Simulation summary

crystal; system; method; remark; surface stress along the cell's 6.73 Å edge (positive if tensile) [N/m]; surface stress perpendicular to the cell's 6.73 Å edge (positive if tensile) [N/m]; magnitude of the shear surface stress along the cell's 6.73 Å edge [N/m]
a free-standing (-111) film of 5 cation layers cut from monoclinic (P21/c) Hf0.5Zr0.5O2; Hf and Zr in alternate planes, bare; r²SCAN+rVV10; not checked against measurements; 3.76; 2.26; 0.13